Simulation summary

HSE06 gives monoclinic TlCrSnS4 in Pm a calculated least direct gap of 2.07 eV and a calculated band gap with spin-orbit coupling of 1.20 eV.

r²SCAN+rVV10 predicts that rhombohedral cesium sodium bismuth chloride in R-3 has a band centre from the valence band top (filled shells, Cl 3p) of -1.51 eV.

r2SCAN gives trigonal RbKIrF6 in P312 a calculated band gap of 0.65 eV.

r2SCAN gives Ba2Pt2InSn3 in Cm a states at the Fermi level per eV per atom of its element (Ba 5d) of 0.34, a states at the Fermi level per eV per atom of its element (Pt 5d) of 0.21, a states at the Fermi level per eV per atom of its element (In 5s) of 0.067, a states at the Fermi level per eV per atom of its element (In 5p) of 0.35, a states at the Fermi level per eV per atom of its element (Sn 5s) of 0.043 and a states at the Fermi level per eV per atom of its element (Sn 5p) of 0.36.

r2SCAN gives SrAlON in Pca21 an electron density of states mass of 0.38 m_e, an effective density of conduction states at 300 K of 5.8e+18 per cm³, a distance to the next conduction band of 0.17 eV, a hole mass of 2.2 m_e, a hole density of states mass of 3.5 m_e and an effective density of valence states at 300 K of 1.6e+20 per cm³.

r²SCAN+rVV10 predicts that monoclinic NaCuScTe3 in P2_1/m has a permittivity at 633 nm (ε1) of 7.3 and a permittivity at 633 nm (ε2) of 7.9.

r2SCAN predicts that weberite-type Nd3NbO7 in Pnma has an electron mass (along a) of 1.0 m_e, an electron mass (along b) of 10 m_e and an electron mass (along c) of 23 m_e.

r²SCAN+rVV10 gives monoclinic La6Bi2TeSe3 in C2/m a nearest neighbours (La–Se) of 3.07 Å, a nearest neighbours (La–Bi) of 3.24 Å and a nearest neighbours (La–Te) of 3.26 Å.

r²SCAN+rVV10 predicts that triclinic Rb2IBr8 in P-1 has a hole mass (at 10° from [101]) of 3.8 m_e, a hole mass (at 14° from b) of 14 m_e and a hole mass (at 25° from [10−1]) of 20 m_e.

r2SCAN gives tin-119 Mössbauer spectra of orthorhombic Sc8RhSn2 in Immm an isomer shift against CaSnO3 or SnO2 (Sn) of 1.55 mm/s, a quadrupole splitting (Sn) of 0.32 mm/s, a field gradient Vzz (Sn) of -3.70 ×10²¹ V/m² and a field gradient's asymmetry (Sn) of 0.57.

r²SCAN shifted to the HSE06 gap gives monoclinic La4Cu2ZnMoO12 in C2/m a refractive index at 589 nm (along a) of 1.99, a refractive index at 589 nm (perpendicular to the ab plane) of 2.05 and a refractive index at 589 nm (along b) of 2.06.

r²SCAN+rVV10 predicts that monoclinic Ba2Mg2As3 in C2/m has a distance to the next valence band of 0.43 eV.

r2SCAN gives tetragonal Ca2RuAuN in P4/mmm a calculated band gap of 0.00 eV.

r2SCAN gives orthorhombic Sc4SnGeC in Cmcm a permittivity at 633 nm (ε1) of 6.9 and a permittivity at 633 nm (ε2) of 20.

r²SCAN+rVV10 predicts that orthorhombic KNb2PS10 in Pca2_1 has an electrons per atom (filled shells, K 3p) of 6.0, a band centre from the valence band top (filled shells, K 3p) of -14.03 eV, an electrons per atom (filled shells, Nb 4d) of 4.0, an electrons per atom (filled shells, P 3p) of 2.8, an electrons per atom (filled shells, S 3p) of 4.4 and a band centre from the valence band top (filled shells, S 3p) of -3.64 eV.

r²SCAN+U predicts that trigonal KSrNpBr6 in P-31c has an energy above hull of 37 meV/atom and a density of 3.90 g/cm³.